compound & space group & theory & K$_0$ [GPa] \\
\hline
GaAl$_4$N$_5$ & Immm & PET-OMAD-S (machine-learned potential) & 258 \\
ZrIrSi & Pnma & GGA-PBEsol & 218 \\
MgIrZn & I4mm & GGA-PBEsol & 116 \\
NbMo$_4$Cr & P4/mmm & GGA-PBEsol & 259 \\
CsRbKCdF$_5$ & Imm2 & r²SCAN & 38 \\
SnGeSSe$_3$ & P2$_1$/m & MACE-MPA-0+D3(BJ) (machine-learned potential) & 32 \\
Cs$_2$AsPS$_6$ & Imm2 & r²SCAN & 9 \\
Ba4Mo2S5O3 & C2/m & PET-MAD-S 1.6 (machine-learned potential) & 78 \\
CdHg$_2$Se$_2$Te & Cmc2$_1$ & GGA-PBEsol & 47 \\
Ti$_2$TaGe$_2$ & P4/mbm & GGA-PBEsol & 166 \\
Pd6Ga8Al & R-3 & MACE-MPA-0 (machine-learned potential) & 104 \\
TaNb4 & I4/m & GGA-PBEsol & 187 \\